Computed values

Rh2Ru in I4/mmm, no. 139 by DFT-r2SCAN → incompressibility 297 GPa
manganostibite (AsMn7O12Sb) by r2SCAN+U → incompressibility 135 GPa
DyEr3 in P63/mmc, no. 194 by DFT-r2SCAN → incompressibility 44 GPa
Dy4Se3 in R-3m, no. 166 by r2SCAN+rVV10 → incompressibility 76 GPa
Be2MnRh in Fm-3m, no. 225 by DFT-r2SCAN → incompressibility 176 GPa
InNb4Ti in Cm, no. 8 by DFT-r2SCAN → incompressibility 146 GPa
La6Ga11TaO28 in C2 by DFT-r2SCAN → incompressibility 138 GPa
AlGe in Pbca, no. 61 by DFT-r2SCAN → incompressibility 67 GPa
CrGdO6Te in P-31c, no. 163 by DFT-r2SCAN → incompressibility 159 GPa
Sc6Se5 in C2/m, no. 12 by r2SCAN+rVV10 → incompressibility 81 GPa
MgHgO2 in R-3m by r2SCAN+rVV10 → incompressibility 112 GPa
Bi14S8Te13 in R3, no. 146 by r2SCAN+rVV10 → incompressibility 31 GPa
ordered Y2Mg0.5Cd0.5Ge2 in P4/mbm, no. 127 by DFT-r2SCAN → incompressibility 79 GPa
PrIrCl in P-3m1 by r2SCAN+rVV10 → incompressibility 46 GPa
La2O9Ti3 in Pmmm, no. 47 by DFT-r2SCAN → incompressibility 198 GPa
Al3Ba2Si in Pmm2, no. 25 by DFT-r2SCAN → incompressibility 44 GPa